Computed values

formula & space group & system & functional & result \\
\hline
ZrSnS4 & - & bismuth substitutional on tin in a sheet, 1/6 substitution & r2SCAN & length of lattice vector a 3.690 Å; unit cell dimension b 6.472 Å; thickness t measured between outermost atomic centres 3.074 Å; mean distance between the dopant and its 6 nearest neighbours 2.709 Å; per-atom area change ΔA/A_0 0.967 % \\
monoclinic WMoSTe3 & Cm, No. 8 & antimony substitutional on tellurium (site 1 of 3), 1/12 substitution & r²SCAN+rVV10 & length of lattice vector a 6.910 Å; unit cell dimension b 27.48 Å; unit-cell edge length c 3.448 Å; mean distance between the dopant and its 3 nearest neighbours 2.752 Å; relative change in volume per atom -0.960 % \\
tetragonal Fe13Co2Pt & P4/mmm, No. 123 & nickel substitutional on iron (site 4 of 4), Ni doping level: 3.85% & r2SCAN & length of lattice vector a 5.756 Å; unit-cell edge length c 5.760 Å; mean distance between the dopant and its 8 nearest neighbours 2.512 Å; relative change in volume per atom 0.176 % \\
monoclinic MgGaAlSe2Te2 & C2, No. 5 & - & HSE06 & length of lattice vector a 8.365 Å; unit cell dimension b 11.18 Å; unit-cell edge length c 5.937 Å; density ρ 4.373 g cm⁻³; avg. NN distance r_NN 2.498 Å; β (conventional cell) 133.1 deg \\
tetragonal K2MgGeS4 & I-42m, No. 121 & - & HSE06 & length of lattice vector a 7.790 Å; unit-cell edge length c 6.412 Å; density ρ 2.590 g cm⁻³; avg. NN distance r_NN 2.506 Å; shortest interatomic distance d_min 2.230 Å \\
MnPd9Au2 & P4/mmm & Ni substituting for Au, 1 in 8 & r2SCAN & length of lattice vector a 3.925 Å; unit-cell edge length c 11.85 Å; mean distance between the dopant and its 12 nearest neighbours 2.744 Å; relative change in volume per atom -0.701 % \\
D022 TaPd3 & - & magnesium substitutional on palladium (site 1 of 2), 1/27 substitution & r2SCAN & length of lattice vector a 3.913 Å; unit-cell edge length c 7.970 Å; mean distance between the dopant and its 12 nearest neighbours 2.799 Å; relative change in volume per atom 0.477 % \\
hexagonal BeZn2STe2 & P63mc, No. 186 & - & HSE06 & length of lattice vector a 4.053 Å; unit-cell edge length c 20.00 Å; density ρ 4.986 g cm⁻³; avg. NN distance r_NN 2.379 Å; shortest interatomic distance d_min 2.094 Å \\
triclinic Sr5RhAg2 & P-1, No. 2 & ruthenium substitutional on rhodium, 1/4 substitution & r2SCAN & length of lattice vector a 7.458 Å; unit cell dimension b 8.437 Å; unit-cell edge length c 9.836 Å; mean distance between the dopant and its 6 nearest neighbours 2.956 Å; relative change in volume per atom -0.442 % \\
tetragonal Ti2Ga & I4/mmm, No. 139 & - & r2SCAN & length of lattice vector a 3.186 Å; unit-cell edge length c 9.559 Å \\
rhombohedral Hf2CSb & R-3m, No. 166 & - & r2SCAN & length of lattice vector a 3.436 Å; unit-cell edge length c 20.66 Å \\
Mg7In2Ga2 & C2/m & Tl substituting for In, 1 in 6 & r2SCAN & length of lattice vector a 6.966 Å; unit cell dimension b 8.512 Å; unit-cell edge length c 8.485 Å; mean distance between the dopant and its 13 nearest neighbours 3.263 Å; relative change in volume per atom 0.314 % \\
orthorhombic Ba2F5 & Ibam, No. 72 & chlorine substitutional on fluorine (site 2 of 3), Cl doping level: 10% & r2SCAN & length of lattice vector a 7.123 Å; unit cell dimension b 14.37 Å; unit-cell edge length c 4.930 Å; mean distance between the dopant and its 2 nearest neighbours 2.465 Å; relative change in volume per atom 7.097 % \\
monoclinic Ca3Pt7Zn2 & C2/m, No. 12 & cadmium substitutional on zinc, 1/6 substitution & r2SCAN & length of lattice vector a 9.478 Å; unit cell dimension b 5.471 Å; unit-cell edge length c 9.055 Å; mean distance between the dopant and its 6 nearest neighbours 2.686 Å; relative change in volume per atom 1.092 % \\
orthorhombic ordered GaP0.2Sb0.8 & Imm2, No. 44 & - & HSE06 & length of lattice vector a 4.245 Å; unit cell dimension b 21.23 Å; unit-cell edge length c 5.984 Å; density ρ 5.337 g cm⁻³; avg. NN distance r_NN 2.542 Å; shortest interatomic distance d_min 2.383 Å \\
trigonal Co3Ni2Cu5 & P3m1, No. 156 & - & PBEsol & length of lattice vector a 2.479 Å; unit-cell edge length c 20.39 Å \\